[r2SCAN ΔSCF on r2SCAN+rVV10 geometries] aminated (001) surface of monoclinic HfO2 with 3.8 bridging NH2 and 3.8 bridging OH groups per nm², O atom (bonded to H and O, and to Hf of the surface) of intact adsorbed H2O2, coverage 0.95 × 10¹⁴ cm⁻² (remark: not checked against measurements; the surface is metastable, as it has a lower form; less sure, as electrons probably drifted into a level that the hole pulls down): shift in oxygen 1s binding energy from that of oxygen bonded to hydrogen and oxygen in H2O2 vapor = -2.18 eV, final-state screening contribution to the O 1s XPS shift with respect to O bonded to H and O in gas-phase H2O2 = -2.66 eV
[r2SCAN ΔSCF on HSE06 geometries] amorphous HfO2 on an amorphous Al2O3 substrate, O atom (bonded to 1 H at 0.97 Å, 1 Al at 1.80 Å and 1 Hf at 2.15 Å; bonded to the added H; 0.5 Å into the amorphous HfO2 from the interface) at an O vacancy with added H (charge +3; 1.2 Å into the amorphous HfO2 from the interface) in a stack (remark: atoms' shifts narrowly missed their lab check; one small model of the interface; includes a wider rearrangement of the stack; atoms move off their sites; the passivant doesn't stay bonded at the defect): XPS binding-energy shift of O 1s from the same atom's defect-free value = 1.92 eV
[HSE06 ΔSCF on r2SCAN geometries] amorphous phase of In-Ga-Zn-O with 1:4:1 cation stoichiometry, O atom (neighbours Zn at 1.93 Å (which has 5 O), Zn at 1.95 Å (4 O), Ga at 2.05 Å (5 O), In at 2.47 Å (4 O); 3.47 Å from the defect) at an O vacancy (charge 0; the missing O was bonded to 1 In, 1 Ga and 1 Zn; nearest metals Ga at 1.5 Å, In at 1.8 Å, Zn at 2.5 Å, Ga at 3.3 Å and Ga at 3.5 Å) (remark: not checked against measurements; a learned potential made the glass): ΔE_B(O 1s) with respect to the pristine-film O average = -0.81 eV
[r2SCAN ΔSCF on r2SCAN+rVV10 geometries] α-cristobalite SiO2(101) slab with Si-H coverage of 4.9/nm², O atom (in C2H5O2; bonded to C, and to Si of the surface) of reacted acetic acid (turned into C2H5O2 (with H from the slab, on Si)), coverage 0.61 × 10¹⁴ cm⁻² (remark: not checked against measurements; other products may be lower): E_B(O 1s) − E_B(O 1s, O bonded to C in AcOH gas) = -0.59 eV, initial-state contribution to the O 1s core-level shift relative to O bonded to C in gas-phase AcOH = 0.56 eV, O 1s core-level shift minus its initial-state part, relative to O bonded to C in gas-phase AcOH = -1.15 eV
[RPBE ΔSCF on r2SCAN+rVV10 geometries] pristine aluminum (111) substrate, O atom (in C12H10Co2O6; bonded to C; one of 4 alike) of reacted dicobalt hexacarbonyl tert-butylacetylene (rearranged), coverage 0.91 × 10¹⁴ cm⁻² (remark: not checked against measurements; other products may be lower): ΔE_B(O 1s) + Φ(adsorbate-free surface), relative to gaseous Co2(CO)6(HC≡CtBu), O bonded to C = -2.51 eV
[r2SCAN ΔSCF on r2SCAN+rVV10 geometries] bare hexagonal La2O3(0001), surface O atom (bonded to 3 La, and to Hf of the adsorbate; 0.5 Å above the adsorbate-free surface's top heavy atom) beside intact adsorbed HfCp(NMe2)3, coverage 0.83 per nm² (remark: its lab check passed, but had no case like this; the substrate's O line converged slowly; a little less sure, as it converged slowly): O 1s binding energy shift relative to the substrate peak = 0.72 eV, O 1s XPS shift due to final-state effects, measured from the substrate's own peak = 0.16 eV
[r2SCAN ΔSCF on HSE06 geometries] amorphous Al2O3 on an amorphous InGa3Zn2O8 substrate, O atom (bonded to 1 S at 1.67 Å and 2 Al at 1.93 to 1.99 Å; bonded to the added S; 0.1 Å into the amorphous InGa3Zn2O8 from the interface) at an O vacancy with added S (charge +2; 1.4 Å into the amorphous InGa3Zn2O8 from the interface) in a stack (remark: atoms' shifts narrowly missed their lab check; one small model of the interface; includes a wider rearrangement of the stack; an unsure alignment; atoms move off their sites): O 1s binding energy shift relative to the average inside the defect-free amorphous InGa3Zn2O8 = 2.03 eV
[r2SCAN ΔSCF] amorphous In-Ga-Zn oxide (In:Ga:Zn = 4:1:1), O atom (neighbours Ga at 1.86 Å (which has 4 O), Zn at 2.02 Å (4 O), In at 2.24 Å (5 O), In at 2.43 Å (6 O); 2.14 Å from the defect) at an O vacancy (charge +2; the missing O was bonded to 2 In and 1 Ga; nearest metals In at 2.0 Å, Ga at 2.1 Å, In at 2.7 Å, Zn at 3.1 Å and Ga at 3.1 Å) (remark: not checked against measurements; a learned potential made the glass; without the cell's charged background, about 0.2 eV higher per unit of positive charge): ΔE_B(O 1s) with respect to the pristine-film O average = 0.69 eV
[HSE06 ΔSCF] Al2O3 on the In-terminated InP(001) surface, O atom (bonded to 1 P at 1.70 Å and 2 Al at 1.93 to 1.94 Å; bonded to the added P; 0.9 Å into the amorphous Al2O3 from the interface) at P on In's site (charge 0; 0.4 Å into the InP from the interface) in a stack (remark: atoms' shifts narrowly missed their lab check; one small model of the interface; this charge may be bound only by the small cell): XPS binding-energy shift of O 1s from the same atom's defect-free value = 1.26 eV
[HSE06 ΔSCF on r2SCAN geometries] In-Ga-O in the amorphous phase (In:Ga at. ratio 1:2), O atom (of a hydroxyl; neighbours Ga at 1.89 Å (which has 5 O), Ga at 1.94 Å (4 O); H at 0.984 Å; 0.98 Å from the defect) at an O vacancy holding two H (charge +2; as one H on metal and a hydroxyl; the missing O was bonded to 3 Ga; nearest metals Ga at 2.0 Å, Ga at 2.1 Å, Ga at 2.3 Å, Ga at 2.8 Å and Ga at 3.1 Å) (remark: a learned potential made the glass; without the cell's charged background, about 0.2 eV higher per unit of positive charge): ΔE_B(O 1s) with respect to the pristine-film O average = 1.51 eV
[PBEsol ΔSCF on r2SCAN+rVV10 geometries] clean monoclinic ZrO2(-111) surface, O atom (bonded to 2 O, and to Zr of the surface) of intact adsorbed O3, coverage 0.75 × 10¹⁴ cm⁻² (remark: not checked against measurements; less sure, as electrons probably drifted into a level that the hole pulls down): O 1s binding energy shift referenced to O bonded to 2 O in the free O3 molecule = -7.12 eV
[HSE06 ΔSCF on r2SCAN geometries] Ga-Zn-O in the amorphous phase (Ga:Zn at. ratio 5:1), O atom (of a hydroxyl; neighbours Ga at 1.89 Å (which has 4 O), Ga at 1.94 Å (4 O); H at 0.968 Å; 0.97 Å from the defect) at interstitial H (charge +1; as a hydroxyl; nearest metals Ga at 2.5 Å, Ga at 2.6 Å, Ga at 3.1 Å, Ga at 3.4 Å and Ga at 3.5 Å) (remark: a learned potential made the glass; without the cell's charged background, about 0.2 eV higher per unit of positive charge): ΔE_B(O 1s) with respect to the pristine-film O average = 2.47 eV
[HSE06 ΔSCF] GeO2/Ge(110), O atom (bonded to 2 Ge at 1.73 to 1.79 Å with an angle of 134°; 3.4 Å from the defect's centre; 0.6 Å into the amorphous GeO2 from the interface) at a Ge dangling bond (backed by three Ge) (charge -1; 0.5 Å into the Ge from the interface) in a stack (remark: atoms' shifts narrowly missed their lab check; one small model of the interface): O 1s binding energy shift relative to the average inside the defect-free amorphous GeO2 = -1.49 eV
[PBEsol ΔSCF on HSE06 geometries] amorphous HfO2 on an amorphous In3GaZn2O8 substrate, O atom (bonded to 1 H at 0.98 Å, 1 Ga at 2.11 Å, 1 In at 2.24 Å and 1 Hf at 2.33 Å; bonded to the added H; 1.9 Å into the amorphous In3GaZn2O8 from the interface) at N on O's site with added H (charge +5; spin moment 1 μB; 1.8 Å into the amorphous In3GaZn2O8 from the interface) in a stack (remark: atoms' shifts narrowly missed their lab check; one small model of the interface; the mean of any spin-split line; includes a wider rearrangement of the stack; atoms move off their sites): O 1s binding energy shift relative to the average inside the defect-free amorphous In3GaZn2O8 = 2.03 eV
[HSE06 ΔSCF] SiO2 on a 4H-SiC(11-20) substrate, O atom (bonded to 3 Si at 1.79 to 1.84 Å; 0.3 Å from the defect's centre; 1.0 Å into the 4H-SiC from the interface) at a C vacancy (charge +2; 0.8 Å into the 4H-SiC from the interface) in a stack (remark: atoms' shifts narrowly missed their lab check; one small model of the interface; atoms move off their sites; includes this model's interface dipole): O 1s binding energy shift relative to the average inside the defect-free amorphous SiO2 = 1.93 eV
[HSE06 ΔSCF on r2SCAN geometries] amorphous phase of In-Ga-Zn-O with 1:3:6 cation stoichiometry, O atom (neighbours Ga at 1.84 Å (which has 4 O), Zn at 1.87 Å (4 O), Ga at 1.95 Å (3 O); 3.39 Å from the defect) at an O vacancy holding one H (charge -1; as H on metal; the missing O was bonded to 1 Ga and 3 Zn; nearest metals Zn at 1.9 Å, Zn at 2.0 Å, Ga at 2.1 Å, Zn at 2.7 Å and Ga at 2.8 Å) (remark: not checked against measurements; a learned potential made the glass; metals trap two of the electrons, and in HSE06 such forms are almost never as stable as charge +1; without the cell's charged background, about 0.2 eV higher per unit of positive charge): ΔE_B(O 1s) with respect to the pristine-film O average = -0.12 eV
[PBEsol ΔSCF on HSE06 geometries] SiO2/Si(110), added O atom (bonded to 2 Si at 1.61 to 1.62 Å with an angle of 160°; 7.9 Å into the Si from the interface) at interstitial O (charge 0; 7.9 Å into the Si from the interface) in a stack (remark: atoms' shifts narrowly missed their lab check; one small model of the interface; includes this model's interface dipole): O 1s binding energy shift relative to the average inside the defect-free amorphous SiO2 = -1.63 eV, initial-state contribution to the O 1s core-level shift relative to the mean line position inside defect-free amorphous SiO2 = -0.07 eV, screening contribution to the O 1s binding-energy shift with respect to the average inside the a-SiO2 without the defect = -1.56 eV
[r2SCAN ΔSCF] In-Ga-O in the amorphous phase (In:Ga at. ratio 1:5), O atom (neighbours Ga at 1.84 Å (which has 4 O), Ga at 1.89 Å (3 O), In at 2.48 Å (6 O); 2.78 Å from the defect) at interstitial H (charge -1; as H on metal; nearest metals Ga at 1.6 Å, Ga at 2.9 Å, In at 3.4 Å, In at 3.4 Å and Ga at 3.5 Å) (remark: not checked against measurements; a learned potential made the glass; usually not the lowest form at this charge; without the cell's charged background, about 0.2 eV higher per unit of positive charge): ΔE_B(O 1s) with respect to the pristine-film O average = -0.25 eV
[HSE06 ΔSCF on HSE06+D3(BJ) geometries] a-HfO2-coated WSe2 monolayer, O atom (bonded to 2 Hf at 1.93 to 1.98 Å with an angle of 109°; 3.0 Å from the defect's centre; 1.2 Å into the amorphous HfO2 from the interface) at an O dangling bond (backed by one Hf) with Cl in place of the O (charge 0; 1.2 Å into the amorphous HfO2 from the interface) in a stack (remark: atoms' shifts narrowly missed their lab check; one small model of the interface): O 1s binding energy shift relative to the average inside the defect-free amorphous HfO2 = -0.97 eV
[HSE06 ΔSCF on r2SCAN geometries] In-Zn-O in the amorphous phase (In:Zn at. ratio 1:2), O atom (neighbours Zn at 1.95 Å (which has 4 O), Zn at 1.96 Å (4 O), In at 2.09 Å (5 O), Zn at 2.14 Å (4 O)), quenched structure 7, no defects (remark: not checked against measurements; a learned potential made the glass): ΔE_B(O 1s) with respect to the pristine-film O average = 0.27 eV
[HSE06 ΔSCF on r2SCAN geometries] amorphous In-Ga-Zn oxide (In:Ga:Zn = 2:3:1), O atom (neighbours Ga at 1.81 Å (which has 4 O), Ga at 1.86 Å (4 O); 3.0 Å from the defect) at interstitial H (charge -1; as H on metal; nearest metals In at 1.8 Å, Zn at 1.9 Å, Ga at 2.3 Å, In at 2.6 Å and In at 3.5 Å) (remark: not checked against measurements; a learned potential made the glass; usually not the lowest form at this charge; includes a lasting rearrangement of the glass; without the cell's charged background, about 0.2 eV higher per unit of positive charge): ΔE_B(O 1s) with respect to the pristine-film O average = -0.33 eV
[HSE06 ΔSCF] HfO2/SiO2 on Si(110), O atom (bonded to 1 Si at 1.62 Å and 1 Hf at 1.95 Å with an angle of 144°; 4.9 Å from the defect's centre; 2.0 Å into the amorphous SiO2 from the SiO2/HfO2 interface nearest the channel's upper face) at an O vacancy (charge 0; 0.6 Å into the amorphous SiO2 from the SiO2/HfO2 interface nearest the channel's upper face) in a stack (remark: atoms' shifts narrowly missed their lab check; one small model of the interface): O 1s CLS vs. the average BE in the interior of the defect-free a-SiO2 layer atop the channel = -1.13 eV
[r2SCAN ΔSCF on HSE06 geometries] amorphous Al2O3 on an amorphous SiO2 substrate, O atom (bonded to 2 Si at 1.57 to 1.78 Å with an angle of 152°; 2.3 Å from the defect's centre; 5.6 Å into the amorphous SiO2 from the interface) at interstitial H (charge -1; 4.5 Å into the amorphous SiO2 from the interface) in a stack (remark: atoms' shifts narrowly missed their lab check; one small model of the interface; includes this model's interface dipole): O 1s binding energy shift relative to the average inside the defect-free amorphous Al2O3 = -2.22 eV
[LAK ΔSCF on r2SCAN geometries] In-Ga-O in the amorphous phase (In:Ga at. ratio 3:1), O atom (of a hydroxyl; neighbours In at 2.19 Å (which has 6 O), In at 2.26 Å (7 O), In at 2.26 Å (5 O); H at 0.977 Å; 0.98 Å from the defect) at interstitial H (charge -1; as a hydroxyl; nearest metals In at 2.4 Å, Ga at 2.6 Å, In at 2.6 Å, In at 2.7 Å and In at 2.8 Å) (remark: a learned potential made the glass; it may ionize in a larger cell; metals trap two of the electrons, and in HSE06 such forms are almost never as stable as charge +1; without the cell's charged background, about 0.2 eV higher per unit of positive charge): ΔE_B(O 1s) with respect to the pristine-film O average = 0.81 eV
[r2SCAN ΔSCF] amorphous phase of In-Ga-Zn-O with 5:1:3 cation stoichiometry, O atom (neighbours Ga at 1.84 Å (which has 4 O), Zn at 1.94 Å (4 O), Zn at 2.20 Å (5 O), Zn at 2.40 Å (5 O); 3.26 Å from the defect) at an O vacancy (charge +2; the missing O was bonded to 2 In and 2 Zn; nearest metals Zn at 2.4 Å, In at 2.6 Å, Zn at 2.6 Å, In at 2.7 Å and In at 3.3 Å) (remark: not checked against measurements; a learned potential made the glass; includes a lasting rearrangement of the glass; without the cell's charged background, about 0.2 eV higher per unit of positive charge): ΔE_B(O 1s) with respect to the pristine-film O average = -0.18 eV
[LAK ΔSCF on r2SCAN geometries] Ga-Zn-O in the amorphous phase (Ga:Zn at. ratio 1:2), O atom (neighbours Zn at 1.89 Å (which has 4 O), Zn at 1.91 Å (4 O), Zn at 2.00 Å (3 O), Zn at 2.04 Å (4 O); 3.69 Å from the defect) at an O vacancy holding one H (charge -1; as H on metal; the missing O was bonded to 1 Ga and 3 Zn; nearest metals Ga at 1.8 Å, Zn at 2.1 Å, Zn at 2.2 Å, Zn at 2.8 Å and Zn at 3.2 Å) (remark: not checked against measurements; a learned potential made the glass; metals trap two of the electrons, and in HSE06 such forms are almost never as stable as charge +1; without the cell's charged background, about 0.2 eV higher per unit of positive charge): ΔE_B(O 1s) with respect to the pristine-film O average = -0.14 eV
[PBEsol ΔSCF on r2SCAN geometries] bixbyite In2O3, gallium–nitrogen complex (GaIn–NO), charge +1, on the In site with 6 O at 2.13 to 2.23 Å, atom: O with 1 N at 1.56 Å and 2 In at 2.23 to 2.26 Å, 1.6 Å from the defect (remark: such values missed their lab check): O 1s core-electron binding energy shift (ΔCEBE) relative to the pristine lattice = 1.39 eV
[r2SCAN ΔSCF on r2SCAN+rVV10 geometries] bare β-Si3N4(0001), O atom (bonded to H and O, and to Si of the surface) of intact adsorbed H2O2, coverage 0.67 per nm² (remark: not checked against measurements; the surface is metastable, as it has a lower form; at best metastable, as a reacted form is lower; less sure, as electrons probably drifted into a level that the hole pulls down): shift in oxygen 1s binding energy from that of oxygen bonded to hydrogen and oxygen in H2O2 vapor = 0.17 eV, final-state screening contribution to the O 1s XPS shift with respect to O bonded to H and O in gas-phase H2O2 = -2.80 eV
[HSE06 ΔSCF on r2SCAN geometries] amorphous phase of In-Ga-Zn-O with 1:3:2 cation stoichiometry, O atom (neighbours Ga at 1.91 Å (which has 4 O), Zn at 1.96 Å (4 O), Zn at 2.11 Å (4 O), In at 2.20 Å (5 O); 2.18 Å from the defect) at an O vacancy (charge +2; the missing O was bonded to 3 Ga and 1 Zn; nearest metals Ga at 2.1 Å, Ga at 2.3 Å, Ga at 2.3 Å, Zn at 2.4 Å and Ga at 3.0 Å) (remark: not checked against measurements; a learned potential made the glass; without the cell's charged background, about 0.2 eV higher per unit of positive charge): ΔE_B(O 1s) with respect to the pristine-film O average = 0.71 eV
[LAK ΔSCF on r2SCAN geometries] In-Ga-O in the amorphous phase (In:Ga at. ratio 1:1), O atom (neighbours Ga at 1.90 Å (which has 4 O), Ga at 1.93 Å (4 O), Ga at 1.98 Å (5 O); 2.38 Å from the defect) at an O vacancy (charge 0; the missing O was bonded to 3 Ga; nearest metals Ga at 1.5 Å, Ga at 1.6 Å, Ga at 2.4 Å, In at 3.4 Å and Ga at 3.4 Å) (remark: not checked against measurements; a learned potential made the glass): ΔE_B(O 1s) with respect to the pristine-film O average = 0.68 eV
[LAK ΔSCF on r2SCAN geometries] Ga-Zn-O in the amorphous phase (Ga:Zn at. ratio 1:5), O atom (neighbours Zn at 1.84 Å (which has 4 O), Zn at 1.98 Å (4 O), Zn at 1.99 Å (4 O), Zn at 2.09 Å (4 O)), quenched structure 5, no defects (remark: not checked against measurements; a learned potential made the glass): ΔE_B(O 1s) with respect to the pristine-film O average = -0.14 eV
[r2SCAN ΔSCF] amorphous In-Ga-Zn oxide (In:Ga:Zn = 2:1:3), O atom (of a hydroxyl; neighbours Zn at 2.10 Å (which has 4 O), In at 2.24 Å (6 O), In at 2.30 Å (6 O); H at 0.984 Å; 0.98 Å from the defect) at interstitial H (charge +1; as a hydroxyl; nearest metals Zn at 2.4 Å, Zn at 2.4 Å, In at 2.5 Å, In at 2.6 Å and In at 2.7 Å) (remark: a learned potential made the glass; without the cell's charged background, about 0.2 eV higher per unit of positive charge): ΔE_B(O 1s) with respect to the pristine-film O average = 1.43 eV